DFT results

r2SCAN+rVV10 gives the reaction InMe2* → InMe* + Me* (further dissociation; following InMe3 → InMe2* + Me*; the grafted In is bonded to two Ge of the surface) on bare Ge(100), with buckled dimers (p(2×2)) (1.28 nm² cell) a ΔE_ZPE of activation of -0.02 eV and a ZPE(final state) − ZPE(initial state) of 0.02 eV. r2SCAN+rVV10 predicts that the reaction O-GaMe2* + tBuOH → O-GaMe(OtBu)* + CH4 (co-reactant's ligand exchange; following O-H* + GaMe3 → O-GaMe2* + CH4; the grafted Ga is bonded to one O and one OH of the surface) on α-cristobalite SiO2(101) surface with 4.9 single silanol groups/nm² (1.63 nm² cell) has a zero-point correction to the barrier height measured from the adsorbed reactants of -0.17 eV, a change in zero-point energy from the separated reactants to the transition state of -0.15 eV, a ZPE correction to the pre-reaction adsorption energy of 0.02 eV and a ZPE(separated products) − ZPE(separated reactants) of -0.07 eV.